Computed values

According to rev-vdW-DF2//r²SCAN+rVV10, the reaction Si-H* + HfCl4 → Si-HfCl3* + HCl (ligand exchange on a hydrogen-ended surface) on H-terminated Si(100)-(2×1) with one H per dimer atom (periodic surface cell, 1.18 nm²) (remark: not checked against measurements) has an activation barrier (from the adsorbed state) of 1.64 eV, a transition-state energy (relative to the separated reactants) of 1.22 eV, a reverse barrier (from the adsorbed products) of 0.21 eV and an overall barrier (largest rise from any state to a later one, desorption included) of 1.77 eV.

At the HSE06-D3(BJ)//r²SCAN+rVV10 with a CCSD(T) cluster correction level, the etch step (*O)3SiF + HCl(g) + H2O(g) → (*O)2SiClF + *OH + H2O(g) (HCl breaking the Si-O back bond, with H2O as the proton's relay) on amorphous SiO2 with a surface OH concentration of 4.1 × 10¹⁴ cm⁻² (attack on the 1.63 Å bond of the Si with pre-reaction bonds to F (1.58 Å) and O (1.60, 1.61, 1.63 Å), in a cell of 1.45 nm²) (remark: r2SCAN+rVV10 missed its lab check on barriers; a lower path may exist; one patch of a glass that a learned potential made; one site of one small amorphous model; the reference surface relaxed to a lower form; the surface is metastable, as it has a lower form) shows an activation barrier (from the adsorbed state) of 1.16 eV, a transition-state energy (relative to the separated reactants) of 0.36 eV, a reverse barrier (from the adsorbed products) of 1.69 eV and an overall barrier (largest rise from any state to a later one, desorption included) of 1.21 eV.